Relaxed structures from a DFT study of an N vacancy near the interface of HfO2 on GaN(0001)

They can include metastable forms and reference structures, such as a clean host or a free molecule. Learned potentials proposed many of the starting structures, and made any amorphous part.

A periodic cell (Ga75H4Hf36N74O73, charge -2, net moment 1 μB), relaxed in HSE06:
262
Lattice="11.4785 0 0 -0.4415 11.47 0 0.3635 -0.1144 23.3649" pbc="T T T"
N 6.708 0.401 0.09
N 8.923 2.565 0.054
N 5.776 3.346 0.069
N 2.574 3.93 0.051
N 10.927 4.689 0.091
N 4.884 6.357 0.087
N 1.819 6.99 0.102
N 10.242 7.85 0.1
N 0.989 10.22 0.114
N 0.558 1.546 0.168
N 6.993 8.611 0.217
N 4.159 9.323 0.2
N 7.985 5.62 0.279
N 9.32 10.894 0.346
N 3.659 0.95 0.359
Ga 4.363 4.545 0.719
Ga 1.234 5.206 0.729
Ga 0.555 8.389 0.739
Ga 8.473 0.813 0.801
Ga 10.712 2.871 0.802
Ga 7.541 3.766 0.787
Ga 9.816 6.086 0.831
Ga 8.813 9.047 0.764
Ga 2.788 10.568 0.783
Ga 5.38 1.6 0.886
Ga 2.233 2.174 0.888
Ga 3.529 7.573 0.893
Ga 5.83 10.054 0.86
Ga 6.607 6.84 0.969
Ga -0.339 11.346 1.004
N 1.309 5.196 2.624
N 4.427 4.568 2.707
N 0.531 8.342 2.71
N 8.888 9.102 2.749
N 8.46 0.736 2.759
N 5.37 1.531 2.812
N 2.259 2.225 2.816
N 10.65 2.95 2.758
N 7.563 3.8 2.755
N 9.76 6.083 2.77
N 3.554 7.606 2.792
N 5.824 9.959 2.8
N 2.727 10.648 2.759
N 6.636 6.84 2.868
N -0.372 11.376 2.892
Ga 6.701 0.257 3.442
Ga 3.595 0.959 3.419
Ga 8.885 2.513 3.418
Ga 5.776 3.336 3.402
Ga 2.664 4.045 3.387
Ga 11.065 4.76 3.381
Ga 8.007 5.582 3.444
Ga 10.263 7.864 3.422
Ga 7.129 8.648 3.434
Ga 4.044 9.388 3.421
Ga 9.31 10.886 3.428
Ga 0.494 1.719 3.461
Ga 4.834 6.344 3.465
Ga 1.768 6.945 3.522
Ga 0.989 10.08 3.452
N 2.665 4.09 5.345
N 11.001 4.758 5.33
N 6.709 0.266 5.38
N 3.591 1.019 5.366
N 0.486 1.75 5.4
N 8.873 2.519 5.378
N 5.78 3.346 5.356
N 7.984 5.619 5.392
N 4.809 6.428 5.409
N 10.315 7.885 5.381
N 7.159 8.653 5.387
N 4.106 9.493 5.359
N 0.963 10.155 5.391
N 9.326 10.921 5.38
Ga 1.299 5.533 5.789
Ga 8.466 0.736 6.019
Ga 5.363 1.535 5.965
Ga 2.256 2.306 5.976
Ga 10.644 3.027 6.025
Ga 7.563 3.823 5.991
Ga 4.419 4.623 5.985
Ga 9.797 6.118 5.997
Ga 6.62 6.891 6.012
Ga 3.363 7.779 6.035
Ga 8.954 9.123 6.025
Ga 5.838 9.941 6.008
Ga 2.725 10.687 5.994
Ga 11.109 11.411 5.995
Ga 0.781 8.256 6.101
N 5.387 1.509 7.913
N 2.278 2.283 7.93
N 4.486 4.585 7.939
N 11.541 -0.005 7.959
N 8.474 0.732 7.979
N 10.668 3.054 8.009
N 7.583 3.808 7.952
N 1.384 5.355 7.96
N 9.775 6.111 7.977
N 6.679 6.883 7.98
N 8.896 9.161 7.992
N 5.816 9.93 7.965
N 2.725 10.694 7.959
N 3.612 7.649 8.055
N 0.476 8.411 8.094
Ga 3.618 1.018 8.529
Ga 5.8 3.292 8.524
Ga 2.708 4.081 8.517
Ga 6.695 0.233 8.582
Ga 0.533 1.763 8.585
Ga 8.894 2.518 8.576
Ga 11.118 4.867 8.602
Ga 8.009 5.607 8.574
Ga 4.909 6.368 8.601
Ga 1.827 7.128 8.602
Ga 7.13 8.671 8.63
Ga 4.054 9.428 8.611
Ga 0.948 10.199 8.58
Ga 9.363 10.931 8.634
Ga 10.2 7.888 8.656
N 6.704 0.217 10.536
N 3.647 1.024 10.464
N 5.819 3.265 10.461
N 2.769 4.048 10.48
N 7.983 5.598 10.538
N 0.944 10.222 10.527
N 0.568 1.777 10.574
N 8.895 2.496 10.558
N 4.891 6.359 10.586
N 1.802 7.127 10.632
N 10.179 7.889 10.634
N 7.118 8.688 10.595
N 4.039 9.442 10.579
N 9.383 10.945 10.609
N 11.104 4.869 10.652
Ga 7.551 3.797 11.045
Ga 2.373 2.285 11.113
Ga 10.678 3.045 11.059
Ga 4.526 4.536 11.113
Ga 1.468 5.289 11.119
Ga 6.673 6.903 11.143
Ga 0.471 8.461 11.109
Ga 2.712 10.738 11.09
Ga 8.448 0.682 11.155
Ga 5.398 1.504 11.158
Ga 3.572 7.668 11.18
Ga 11.583 -0.006 11.254
Ga 9.706 6.127 11.3
Ga 8.878 9.17 11.347
Ga 5.78 9.954 11.268
O 10.602 2.797 12.919
O 7.521 3.69 12.925
O 4.808 4.23 12.95
H 8.834 9.282 12.905
O 2.511 11.04 12.88
O 5.369 1.284 12.965
O 2.512 2.397 13.021
O 2.065 5.267 12.951
O 6.423 6.91 12.997
O 0.638 8.645 13.004
O 0.337 0.09 13.134
O 8.315 0.621 13.088
O 9.26 6.236 13.085
O 3.404 7.882 13.087
O 5.667 9.938 13.138
Hf 8.823 2.478 13.891
Hf 1.551 7.058 13.872
Hf 0.705 1.94 13.972
Hf 6.437 5.111 14.079
Hf 3.922 0.841 14.171
Hf 5.151 8.049 14.181
Hf 3.343 4.351 14.329
Hf 1.238 10.208 14.336
O 4.711 6.048 14.613
Hf 6.888 11.093 14.606
O 11.453 6.003 14.691
Hf 9.445 6.188 15.013
O 6.816 9.019 14.999
O 9.014 4.098 15.055
O 1.876 0.821 15.154
O 1.493 3.423 15.189
O 3.087 10.477 15.183
O 10.469 1.834 15.357
O 2.424 5.922 15.419
O 5.583 0.395 15.547
O 7.752 1.718 15.497
O 3.981 2.54 15.46
O 1.473 8.283 15.475
O 7.449 6.29 15.564
O 6.038 4.098 15.772
O -0.145 10.158 15.8
O 8.545 10.743 15.868
O 4.3 8.402 16.112
O 9.69 7.946 16.235
Hf 0.711 4.956 16.325
Hf 10.733 0.184 16.668
Hf 6.028 2.236 16.691
Hf 7.845 8.887 16.674
Hf 9.397 3.145 16.898
O 10.008 5.259 16.87
Hf 4.207 10.409 16.864
Hf 2.523 2.225 17.048
Hf 2.987 7.149 16.983
Hf 0 8.591 17.184
O 6.238 10.173 17.166
O 4.674 5.879 17.299
O 2.446 4.361 17.356
Hf 6.698 5.469 17.412
O 0.732 6.601 17.507
O 0.859 1.178 17.552
O 7.559 3.461 17.571
O 11.42 3.565 17.566
O 3.564 0.538 17.708
O 6.917 7.512 17.891
O 2.057 8.908 17.861
O 9.815 1.439 18.03
O 4.447 2.848 18.097
O 10.618 10.205 18.184
O 6.125 0.931 18.342
O 8.191 9.589 18.687
Hf 3.849 4.76 18.783
O 8.429 5.824 18.815
Hf 10.397 5.658 18.867
O 4.414 9.871 18.86
O 3.079 6.734 19.04
O 10.464 7.678 19.113
Hf 11.539 2.253 19.182
O 5.884 4.869 19.245
Hf 6.376 10.581 19.193
O 2.149 2.704 19.291
Hf 4.356 1.187 19.607
O 10.103 3.737 19.61
Hf 7.889 7.601 19.723
Hf 2.854 8.92 19.718
Hf 9.646 10.484 19.957
O 11.409 0.559 20.302
O 6.422 8.919 20.45
O 2.316 10.669 20.397
O 8.364 0.18 20.45
O 5.725 0.093 20.744
O 5.564 2.527 20.687
O 1.381 5.101 20.714
O 1.344 7.88 20.831
O 3.914 4.708 20.929
O 9.037 8.735 20.989
O 10.081 5.905 21.051
O 3.999 7.905 21.115
Hf 6.157 4.433 21.166
O 6.896 6.464 21.175
O 2.964 1.467 21.303
O 11.69 2.844 21.268
O 7.937 3.44 21.265
Hf 10.84 7.841 21.321
O 11.14 9.874 21.266
Hf 2.163 3.332 21.406
Hf 2.631 6.435 21.423
Hf 7.103 1.367 21.529
Hf 1.436 -0.063 21.642
Hf 10.008 3.923 21.663
Hf 5.765 8.019 22.093
H 3.986 0.935 22.708
H 8.243 5.745 22.656
H 9.79 10.765 22.703

A periodic cell (Ga150H8Hf72N149O146, charge +3), relaxed in HSE06:
525
Lattice="11.037 11.47 0 -11.92 11.47 0 0.3635 -0.1144 23.3649" pbc="T T T"
N -2.544 2.611 0.098
N -6.599 6.401 0.138
N 4.904 6.397 0.129
N -1.234 7.875 0.079
N -10.486 10.264 0.108
N 0.999 10.293 0.115
N -5.197 11.899 0.087
N 6.278 11.902 0.085
N -2.97 14.079 0.098
N -6.147 14.871 0.1
N 5.327 14.867 0.089
N 2.123 15.457 0.116
N 1.386 18.503 0.133
N -1.671 19.351 0.093
N 0.579 1.616 0.19
N 2.584 3.981 0.157
N -0.54 4.72 0.196
N -4.484 8.644 0.207
N 7.006 8.646 0.215
N -7.318 9.353 0.219
N 4.181 9.388 0.225
N 0.126 13.08 0.204
N -0.942 16.2 0.155
N -3.479 5.649 0.274
N 1.862 7.055 0.311
N -2.146 10.935 0.329
N 9.334 10.94 0.324
N -8.258 12.462 0.341
N -3.909 17.112 0.274
N 3.225 12.47 0.375
Ga 0.519 8.494 0.606
Ga 4.379 4.586 0.727
Ga 1.227 5.213 0.739
Ga -2.666 9.086 0.696
Ga 3.921 16.055 0.722
Ga 0.111 19.908 0.692
Ga -3.092 20.559 0.715
Ga -0.768 2.904 0.82
Ga -1.663 6.126 0.822
Ga -5.642 10.087 0.838
Ga 5.855 10.097 0.834
Ga -8.685 10.605 0.75
Ga 2.804 10.626 0.758
Ga -3.435 12.325 0.79
Ga 8.04 12.323 0.78
Ga -1.188 14.396 0.828
Ga -4.373 15.266 0.78
Ga 7.094 15.269 0.78
Ga 0.818 16.741 0.796
Ga -2.082 17.587 0.817
Ga -4.858 6.87 0.945
Ga 3.652 7.668 0.86
Ga -6.53 13.11 0.853
Ga 4.951 13.115 0.864
Ga -9.668 13.673 0.909
Ga 1.803 13.691 0.901
Ga -5.271 18.339 0.943
Ga 3.095 19.084 0.894
Ga -11.81 11.399 0.972
Ga -0.342 11.416 0.987
N 4.443 4.589 2.741
N 0.477 8.434 2.69
N -2.602 9.145 2.719
N -8.75 10.677 2.748
N 3.998 16.054 2.723
N 0.07 19.871 2.701
N -3.036 20.615 2.722
N -0.807 3.003 2.803
N -3.908 3.827 2.759
N 1.339 5.289 2.767
N -1.708 6.115 2.791
Ga 1.787 7.104 2.777
N 3.594 7.638 2.844
N -5.657 9.986 2.793
N 5.83 9.984 2.803
N 2.73 10.678 2.769
N -3.451 12.24 2.757
N 8.026 12.238 2.75
N -6.543 13.02 2.793
N 4.938 13.02 2.803
N -9.649 13.73 2.847
N 1.828 13.739 2.84
N -1.245 14.484 2.797
N -4.346 15.292 2.759
N 0.914 16.797 2.762
N -2.142 17.582 2.776
N 3.129 19.099 2.819
N -4.818 6.865 2.85
N 6.665 6.865 2.855
N -0.375 11.425 2.892
N -0.816 22.894 2.875
Ga -2.59 2.539 3.397
Ga 2.705 4.055 3.383
Ga -0.422 4.8 3.386
Ga -3.474 5.597 3.428
Ga 4.901 6.335 3.418
Ga -1.275 7.905 3.356
Ga -4.359 8.674 3.393
Ga 7.14 8.676 3.403
Ga -7.426 9.424 3.392
Ga 4.066 9.448 3.388
Ga -10.497 10.145 3.411
Ga 0.985 10.163 3.402
Ga -2.174 10.921 3.401
Ga 9.311 10.92 3.401
Ga -5.21 11.75 3.418
Ga 6.272 11.759 3.416
Ga -8.302 12.444 3.396
Ga 3.17 12.47 3.404
Ga -3.017 14.013 3.407
Ga -6.117 14.806 3.389
Ga 5.348 14.818 3.39
Ga 2.252 15.544 3.402
Ga -0.834 16.284 3.407
Ga -3.89 17.061 3.418
Ga 4.438 17.814 3.423
Ga 1.35 18.583 3.395
Ga -1.693 19.373 3.374
Ga 0.501 1.746 3.456
Ga 0.064 13.237 3.455
N -1.271 7.88 5.348
N 5.359 14.789 5.348
N -1.704 19.361 5.349
N 0.499 1.769 5.404
N 2.721 4.068 5.359
N -0.405 4.824 5.37
N -3.464 5.6 5.383
N 4.926 6.346 5.377
N -4.362 8.649 5.356
N 7.132 8.653 5.37
N -7.433 9.405 5.352
N 4.056 9.434 5.362
N 0.969 10.168 5.374
N -2.149 10.925 5.367
N 9.324 10.934 5.361
N -5.213 11.712 5.364
N 6.264 11.732 5.364
N -8.301 12.45 5.351
N 3.161 12.462 5.361
N 0.062 13.251 5.398
N -3.017 13.999 5.373
N 8.441 14.002 5.367
N -6.115 14.786 5.351
N 2.265 15.542 5.362
N -0.824 16.294 5.372
N -3.891 17.055 5.374
N 4.467 17.828 5.37
N 1.37 18.586 5.36
N 0.513 21.634 5.37
Ga -0.863 2.994 6.036
Ga 4.496 4.561 6.017
Ga -1.722 6.104 6.036
Ga -4.813 6.872 6.006
Ga -2.654 9.177 6.027
Ga 8.907 9.157 6.022
Ga -5.684 9.927 5.994
Ga 5.867 9.973 6.008
Ga -8.755 10.661 5.99
Ga 2.732 10.705 6.023
Ga 11.094 11.427 5.993
Ga -0.408 11.504 6
Ga -3.462 12.218 6.012
Ga 8.025 12.212 6.014
Ga -6.536 12.98 5.97
Ga 4.93 13 5.972
Ga -9.628 13.674 5.982
Ga 1.84 13.756 5.984
Ga -1.263 14.531 6.033
Ga -4.337 15.271 5.998
Ga 7.119 15.282 5.997
Ga 4.029 16.051 5.99
Ga 0.937 16.809 6.007
Ga -2.121 17.581 6.01
Ga -5.163 18.335 6.016
Ga 3.137 19.1 5.992
Ga 0.055 19.854 6.011
Ga 1.28 4.945 6.146
Ga 3.981 7.75 6.144
Ga 0.21 8.66 6.154
N 2.282 2.275 7.92
N 4.493 4.574 7.944
N -5.675 9.912 7.941
N -8.762 10.677 7.933
N -0.38 11.453 7.946
N 11.094 11.456 7.942
N -6.533 12.967 7.906
N 4.944 12.966 7.91
N 1.838 13.742 7.926
N -4.334 15.271 7.947
N 7.144 15.271 7.945
N 4.047 16.044 7.931
N -0.807 3.054 8
N 1.381 5.327 7.983
N -1.702 6.105 7.984
N -4.804 6.878 7.964
N 6.675 6.876 7.968
N 3.591 7.632 7.973
N 0.485 8.391 7.986
N -2.583 9.156 7.976
N 8.89 9.159 7.978
N 5.803 9.913 7.95
N 2.721 10.682 7.955
N -3.45 12.194 7.962
N 8.026 12.196 7.963
N -1.251 14.519 8.002
N 0.937 16.805 7.972
N -2.145 17.575 7.971
N 3.136 19.098 7.952
N 0.043 19.855 7.967
Ga -8.293 12.46 8.534
Ga 3.181 12.493 8.55
Ga -6.099 14.734 8.545
Ga 5.361 14.75 8.536
Ga 2.285 15.525 8.546
Ga 0.531 1.744 8.597
Ga 2.762 4.022 8.587
Ga -3.495 5.593 8.59
Ga 4.936 6.329 8.642
Ga 1.823 7.123 8.61
Ga -4.365 8.662 8.639
Ga 7.134 8.665 8.649
Ga -7.436 9.406 8.589
Ga 4.055 9.452 8.642
Ga 0.955 10.226 8.605
Ga -2.129 10.935 8.647
Ga 9.355 10.929 8.641
Ga -5.226 11.683 8.582
Ga 6.253 11.698 8.596
Ga 0.091 13.235 8.601
Ga -3.025 13.975 8.587
Ga 8.441 13.974 8.59
Ga -0.824 16.32 8.64
Ga -3.907 17.062 8.594
Ga 4.457 17.828 8.593
Ga 1.376 18.593 8.601
Ga -1.722 19.354 8.643
Ga 0.499 21.65 8.557
Ga -0.418 4.841 8.682
Ga -1.319 7.873 8.685
N -8.274 12.473 10.449
N 2.765 4.033 10.495
N -3.499 5.586 10.531
N -7.448 9.411 10.54
N 0.938 10.199 10.512
N -5.217 11.665 10.521
N 6.256 11.67 10.534
N 3.199 12.481 10.465
N 8.45 13.952 10.55
N -6.107 14.724 10.463
N 5.372 14.724 10.456
N 2.32 15.506 10.478
N -3.944 17.055 10.535
N 0.493 21.664 10.486
N 0.565 1.762 10.558
N 4.88 6.351 10.578
N 1.803 7.117 10.562
N -1.287 7.879 10.614
N -4.36 8.674 10.584
N 7.112 8.673 10.594
N 4.029 9.417 10.568
N -2.099 10.933 10.602
N 9.377 10.936 10.599
N 0.122 13.233 10.566
N -3.029 13.95 10.551
N -0.819 16.324 10.645
N 4.437 17.824 10.554
N 1.355 18.585 10.578
N -1.734 19.349 10.597
N -0.371 4.855 10.659
Ga 2.37 2.25 11.127
Ga -0.807 3.017 11.076
Ga 4.53 4.519 11.149
Ga -4.816 6.891 11.146
Ga 0.472 8.451 11.132
Ga -8.772 10.71 11.069
Ga 2.71 10.729 11.106
Ga 1.924 13.743 11.135
Ga -1.25 14.498 11.076
Ga -4.37 15.251 11.06
Ga 7.103 15.252 11.054
Ga 4.081 15.999 11.118
Ga 1.024 16.749 11.127
Ga 0.028 19.914 11.111
Ga 1.474 5.277 11.155
Ga 6.678 6.891 11.171
Ga 3.569 7.654 11.21
Ga 11.139 11.441 11.246
Ga -3.481 12.137 11.17
Ga 8 12.136 11.174
Ga -6.521 12.953 11.153
Ga 4.953 12.966 11.168
Ga 3.12 19.122 11.186
Ga -1.785 6.118 11.309
Ga -2.607 9.163 11.349
Ga 8.884 9.158 11.341
Ga -5.711 9.936 11.265
Ga 5.78 9.942 11.291
Ga -0.346 11.457 11.268
Ga -2.216 17.59 11.298
O -8.981 11.017 12.848
O -0.885 2.783 12.916
O 2.078 5.288 12.943
H -2.619 9.249 12.902
H 8.857 9.251 12.895
O 2.497 11.036 12.875
O -6.538 12.726 12.948
O -1.329 14.255 12.921
O -4.412 15.139 12.92
O 7.069 15.14 12.915
O 4.353 15.687 12.939
O 1.606 16.734 12.938
O 2.501 2.358 13
O -5.077 6.881 12.981
O 6.402 6.871 13.001
O 0.644 8.628 12.986
O 4.916 12.744 12.963
O 2.045 13.874 13.023
O -7.122 15.689 12.962
O 0.19 20.088 12.98
O -2.228 6.247 13.067
O 3.4 7.859 13.078
O -5.841 9.91 13.118
O 5.644 9.918 13.14
O -11.583 11.541 13.112
O -0.114 11.556 13.128
O -3.613 12.07 13.085
O 7.859 12.078 13.091
O -2.663 17.709 13.067
O 2.942 19.324 13.067
Hf 1.537 7.054 13.91
Hf -3.111 13.927 13.9
Hf 8.37 13.936 13.901
Hf 1.084 18.504 13.887
Hf 0.696 1.921 13.965
Hf 0.248 13.405 13.996
Hf -5.047 5.088 14.085
Hf -7.989 12.273 14.141
Hf -5.471 16.549 14.113
Hf -6.347 8.023 14.174
Hf 5.14 8.025 14.207
Hf 3.48 12.295 14.181
Hf -10.253 10.188 14.314
Hf 1.225 10.208 14.349
Hf 2.891 15.805 14.329
Hf 3.358 4.355 14.368
O 4.715 6.026 14.637
Hf -4.605 11.067 14.615
Hf 6.883 11.081 14.632
O 4.256 17.49 14.607
O -0.041 5.99 14.669
O -0.487 17.45 14.687
O -2.513 4.102 15.037
Hf -2.052 6.197 15.006
O -4.677 8.998 14.973
O 6.82 9.003 14.983
O -2.975 15.565 15.046
Hf -2.496 17.657 15.005
O 1.479 3.425 15.131
O -8.404 10.441 15.147
O 1.443 12.281 15.149
O 3.085 10.453 15.171
O -10.032 12.293 15.161
O 1.028 14.882 15.211
O -1.009 1.836 15.355
O 2.421 5.934 15.422
O -1.477 13.309 15.362
O -7.926 13.974 15.416
O 1.965 17.377 15.419
O 1.433 8.306 15.476
O -6.356 11.828 15.546
O -4.194 13.166 15.499
O 7.313 13.18 15.514
O 3.529 14.005 15.453
O 0.987 19.755 15.461
O -4.051 6.309 15.564
O 5.13 11.856 15.55
O -4.493 17.749 15.575
O -0.157 10.178 15.803
O -5.933 15.552 15.806
O 5.585 15.556 15.774
O -0.586 21.655 15.783
O -2.956 10.718 15.874
O 8.554 10.739 15.875
O -7.2 8.356 16.099
O 4.273 8.362 16.123
O -1.789 7.938 16.24
O -2.223 19.419 16.206
Hf 0.697 4.932 16.295
Hf 0.247 16.425 16.336
Hf -3.661 8.828 16.659
Hf 7.853 8.869 16.657
Hf -1.233 11.641 16.678
Hf 10.29 11.667 16.683
Hf -5.893 13.668 16.704
Hf 5.569 13.691 16.703
O -1.507 5.278 16.829
Hf -7.301 10.35 16.843
O -1.948 16.738 16.846
Hf -2.121 3.137 16.886
Hf 4.192 10.372 16.86
Hf -2.556 14.614 16.892
Hf 2.98 7.09 17.048
Hf -9.365 13.629 16.952
Hf 2.081 13.675 17.042
Hf 2.539 18.572 17.004
O -5.258 10.137 17.142
O 6.236 10.162 17.133
Hf -0.435 20.064 17.13
O 2.471 4.271 17.249
Hf 0.017 8.579 17.168
O 4.197 17.309 17.309
Hf -4.816 5.457 17.403
O 4.617 5.856 17.371
O 1.973 15.815 17.37
Hf -5.271 16.919 17.435
O 0.779 6.57 17.456
O 0.384 12.697 17.536
O 0.285 18.083 17.504
O 0.87 1.253 17.581
O -0.134 3.636 17.605
O -4.388 14.904 17.57
O 7.095 14.922 17.579
O -8.38 11.938 17.704
O 3.103 11.973 17.706
O -0.567 15.113 17.651
O 1.651 20.366 17.84
O -4.617 7.494 17.902
O 6.939 7.492 17.891
O 2.074 8.862 17.895
O -2.125 12.919 18.031
O 9.369 12.921 18.027
O -7.559 14.208 18.131
O 3.977 14.284 18.101
O -0.851 10.195 18.182
O -1.259 21.666 18.177
O -5.776 12.378 18.36
O 5.67 12.385 18.35
O -3.279 9.532 18.666
O 8.223 9.587 18.652
Hf 3.763 4.638 18.821
Hf -1.12 5.621 18.818
O -3.069 5.832 18.789
Hf 3.38 16.181 18.8
O -3.534 17.213 18.829
O 4.43 9.836 18.855
O -7.063 9.88 18.864
Hf -1.562 17.053 18.862
O -0.851 7.63 19.106
O 2.631 18.18 19.076
O -1.581 19.083 19.127
Hf 0.051 2.319 19.203
O 2.999 6.631 19.161
Hf -5.079 10.544 19.153
Hf 6.393 10.567 19.151
Hf -0.404 13.724 19.194
O -6.101 16.236 19.239
O 5.424 16.307 19.242
O 1.685 14.189 19.334
O 2.005 3.099 19.419
O -1.422 3.747 19.637
Hf -7.549 12.503 19.622
Hf 3.886 12.59 19.614
Hf -3.641 7.569 19.739
Hf -8.621 8.905 19.704
Hf 2.863 8.923 19.747
O -1.864 15.171 19.668
Hf -3.95 19.051 19.678
Hf -1.82 10.44 19.943
Hf 9.666 10.494 19.935
O -0.037 0.575 20.277
O 2.343 10.722 20.342
O -0.518 12.015 20.302
O -5.062 8.906 20.449
O 6.488 8.912 20.404
O -9.09 10.695 20.384
O -3.536 11.602 20.421
O 7.93 11.642 20.419
O 5.285 11.512 20.734
O -6.366 13.918 20.723
O 5.096 13.955 20.7
O -6.163 11.482 20.754
O 0.907 16.572 20.761
O 0.895 19.353 20.818
O -2.412 8.678 20.941
O 3.867 4.684 20.978
O -1.471 5.909 21.045
O 1.432 7.944 20.978
O 3.456 16.166 20.954
O -2.874 20.238 21.002
O -7.495 7.919 21.135
O 4.056 7.958 21.143
Hf -5.763 15.823 21.134
Hf 5.693 15.857 21.149
O -1.861 17.36 21.081
O 1.266 5.227 21.156
O -4.631 6.446 21.198
Hf -0.591 7.785 21.241
O -9.014 12.977 21.22
O -5.023 17.916 21.157
O -0.74 21.339 21.218
O 0.124 2.844 21.317
O -0.319 9.843 21.254
O 2.508 12.938 21.343
O -0.249 14.3 21.299
O -3.988 14.854 21.286
O 7.478 14.87 21.274
Hf -1.093 19.301 21.288
Hf 1.692 14.802 21.432
Hf 2.178 17.9 21.418
Hf 2.068 3.366 21.477
Hf 2.719 6.441 21.486
Hf -4.793 12.776 21.486
Hf 6.654 12.795 21.482
Hf -10.466 11.411 21.585
Hf 0.993 11.416 21.592
Hf -1.524 3.945 21.666
Hf -1.92 15.388 21.686
Hf 5.858 8.02 22.012
Hf -5.732 8.026 22.083
H -3.652 17.225 22.647
H -3.223 5.776 22.651
H -1.671 10.832 22.686
H 9.798 10.822 22.679
H -7.945 12.462 22.69
H 3.523 12.462 22.723
